Calculated properties

| Compound | Symmetry | Functional | Mean bond length between the Ge site and its 2 nearest neighbours [Å] |
|---|---|---|---|
| NiPdGe₂Co₄O₈ | #12 | PBE | 2.060 |